First-principles data

BeZn2SSe2 (Imm2) by PBEsol => directionally averaged hole effective mass (harmonic mean) 0.328 m_e, Voigt–Reuss–Hill shear modulus 36.06 GPa, polycrystalline Young's modulus (Hill) 93.15 GPa, isotropic Poisson ratio (VRH) 0.291, vL (polycrystal) 5.110 km s⁻¹
Br2 La2 Si1 (R-3m) by r2SCAN+D3(BJ) (remark: doubtful) => directionally averaged hole effective mass (harmonic mean) 0.950 m_e